First-principles data

cubic plutonium dodecaboride (PuB<sub>12</sub>) (#225) | OFR2 | magnetic moment: 0.3 μB per atom
FeAl6 (Cmcm) | PBEsol | N(E) within ~0.4 eV of E<sub>F</sub>: 0.338 states/eV per atom
tetragonal NbTaLi<sub>2</sub>O<sub>6</sub> (#99), Ti<sub>Nb</sub> defect, 1 in 4 | r2SCANh (remark: doubtful: a hybrid seldom loses a moment, so this one has probably kept a false state from its start) | theoretical maximum gap around the Fermi energy: 3.053 eV | theoretical energy of the lowest unoccupied state relative to the highest occupied state: 0.000 eV | total spin magnetic moment of the cell: 0.000 μB | highest spin magnetic moment among all atomic sites: 0.001 μB
tetragonal Zn<sub>3</sub>Pt<sub>2</sub>Rh (#123) | r2SCAN | ΔE<sub>f</sub>: -0.6 eV per atom
tetragonal AlNbHf<sub>2</sub> (#123), V<sub>Nb</sub><sup>0</sup> defect, 32-atom cell, from the pure elements | PBEsol | E<sub>form</sub>: 1.2 eV
Zr3Pd2Al (P4/mmm), Hf substituting for Zr (next to 4 Al, 4 Pd and 4 Zr), 1 in 12 | PBEsol | energy of substitution: 0.1 eV
orthorhombic Al<sub>2</sub>Ga<sub>2</sub>Rh<sub>3</sub>RuTa<sub>4</sub> (#44) | PBEsol (remark: doubtful: it relaxed to a cell whose proportions differ from the given one's by over 8%) | v<sub>L</sub> (polycrystal): 5.022 km s⁻¹ | aggregate shear-wave velocity V<sub>S</sub>: 2.399 km s⁻¹ | Debye temperature (elastic): 326.4 K
wolframite-type ScTaO4 (P2/c) | MACE-MPA-0+D3(BJ) (machine-learned potential) | V/N: 12 A^3/atom